Calculated properties

Formula  Symmetry  Functional  Remark  Result
monoclinic TiPd3In  C2/c  r²SCAN  -  stiffness coefficient c46 -24.1 GPa
triclinic AgTiPS5  P-1  r2SCAN+rVV10  -  stiffness coefficient c44 8.6 GPa; stiffness coefficient c55 12.2 GPa; stiffness coefficient c66 6.1 GPa; stiffness coefficient c14 1.9 GPa; stiffness coefficient c15 0.5 GPa; stiffness coefficient c16 0.2 GPa
BaFe2Nb4O14  P-1  r2SCAN+U  -  stiffness coefficient c24 -4.4 GPa; stiffness coefficient c25 2.2 GPa; stiffness coefficient c26 2.6 GPa; stiffness coefficient c34 -16.9 GPa; stiffness coefficient c35 9.2 GPa; stiffness coefficient c36 3.7 GPa
Ca3Zn8In3  Immm  r²SCAN  -  stiffness coefficient c11 110 GPa; stiffness coefficient c12 52.4 GPa; stiffness coefficient c13 14.6 GPa; stiffness coefficient c22 74.0 GPa; stiffness coefficient c23 41.3 GPa; stiffness coefficient c33 119 GPa
orthorhombic ScPt2In2  Pmmn  r²SCAN  -  stiffness coefficient c11 173 GPa; stiffness coefficient c12 81.1 GPa; stiffness coefficient c13 106 GPa; stiffness coefficient c22 175 GPa; stiffness coefficient c23 91.5 GPa; stiffness coefficient c33 164 GPa
orthorhombic LaIr2Zn5  Immm  r²SCAN  -  stiffness coefficient c44 18.1 GPa; stiffness coefficient c55 22.1 GPa; stiffness coefficient c66 45.4 GPa
Hf5TiC6  C2/m  r²SCAN  -  stiffness coefficient c46 7.3 GPa
monoclinic Rb4P2Se9  C2/c  r2SCAN+rVV10  -  stiffness coefficient c46 -1.2 GPa
triclinic CuSeO3  P-1  r²SCAN  -  stiffness coefficient c24 -5.6 GPa; stiffness coefficient c25 1.3 GPa; stiffness coefficient c26 3.3 GPa; stiffness coefficient c34 3.3 GPa; stiffness coefficient c35 4.1 GPa; stiffness coefficient c36 9.2 GPa
monoclinic C10H11Cl2NO2  Pc  r2SCAN+rVV10  -  stiffness coefficient c11 17.2 GPa; stiffness coefficient c12 10.4 GPa; stiffness coefficient c13 8.1 GPa; stiffness coefficient c22 14.1 GPa; stiffness coefficient c23 4.9 GPa; stiffness coefficient c33 34.7 GPa
monoclinic Ba2YAlO5  P21/c  r²SCAN  -  stiffness coefficient c46 0.5 GPa
monoclinic RuTeSe  P21/c  r²SCAN  -  stiffness coefficient c46 -21.5 GPa
triclinic C14H12BrNO  P-1  r2SCAN+rVV10  -  stiffness coefficient c11 19.5 GPa; stiffness coefficient c12 9.5 GPa; stiffness coefficient c13 7.7 GPa; stiffness coefficient c22 16.8 GPa; stiffness coefficient c23 4.8 GPa; stiffness coefficient c33 43.6 GPa
rhombohedral Bi3O3S  R-3  r²SCAN  -  stiffness coefficient c11 55.6 GPa; stiffness coefficient c12 7.8 GPa; stiffness coefficient c13 19.0 GPa; stiffness coefficient c33 68.1 GPa; stiffness coefficient c44 33.6 GPa; stiffness coefficient c14 -4.1 GPa
monoclinic CoPtS4  P2/m  r2SCAN+rVV10  -  stiffness coefficient c44 76.0 GPa; stiffness coefficient c55 24.1 GPa; stiffness coefficient c66 26.7 GPa; stiffness coefficient c15 0.2 GPa; stiffness coefficient c25 -10.6 GPa; stiffness coefficient c35 10.5 GPa
monoclinic C10H10Cl2  P21  r2SCAN+rVV10  -  stiffness coefficient c44 3.4 GPa; stiffness coefficient c55 5.6 GPa; stiffness coefficient c66 5.7 GPa; stiffness coefficient c15 1.1 GPa; stiffness coefficient c25 1.6 GPa; stiffness coefficient c35 -3.7 GPa
tetragonal NbVPt2  P4/mmm  r²SCAN  -  stiffness coefficient c11 365 GPa; stiffness coefficient c12 233 GPa; stiffness coefficient c13 166 GPa; stiffness coefficient c33 444 GPa; stiffness coefficient c44 159 GPa; stiffness coefficient c66 213 GPa
tetragonal Ga2AlSb3  I-4m2  r2SCAN+rVV10  -  stiffness coefficient c11 107 GPa; stiffness coefficient c12 21.1 GPa; stiffness coefficient c13 40.6 GPa; stiffness coefficient c33 88.2 GPa; stiffness coefficient c44 42.8 GPa; stiffness coefficient c66 23.7 GPa
La4IrPd  P21/m  r²SCAN  elastically unstable  stiffness coefficient c11 62.5 GPa; stiffness coefficient c12 26.7 GPa; stiffness coefficient c13 39.2 GPa; stiffness coefficient c22 58.0 GPa; stiffness coefficient c23 31.6 GPa; stiffness coefficient c33 95.5 GPa
orthorhombic Mn24Fe5  Fmm2  r²SCAN  -  stiffness coefficient c11 104 GPa; stiffness coefficient c12 68.0 GPa; stiffness coefficient c13 25.1 GPa; stiffness coefficient c22 119 GPa; stiffness coefficient c23 32.4 GPa; stiffness coefficient c33 176 GPa
cubic Sr2PdHfO6  Fm-3m  r²SCAN  -  stiffness coefficient c11 374 GPa; stiffness coefficient c12 77.5 GPa; stiffness coefficient c44 78.2 GPa
orthorhombic Pd3Ag3Au2  Immm  r²SCAN  -  stiffness coefficient c11 177 GPa; stiffness coefficient c12 123 GPa; stiffness coefficient c13 133 GPa; stiffness coefficient c22 177 GPa; stiffness coefficient c23 125 GPa; stiffness coefficient c33 175 GPa
tetragonal SrRuSi  P4/nmm  r²SCAN  -  stiffness coefficient c11 144 GPa; stiffness coefficient c12 39.0 GPa; stiffness coefficient c13 11.0 GPa; stiffness coefficient c33 18.7 GPa; stiffness coefficient c44 16.9 GPa; stiffness coefficient c66 68.4 GPa
monoclinic CuMoO3F2  P21/m  r²SCAN  -  stiffness coefficient c46 -10.8 GPa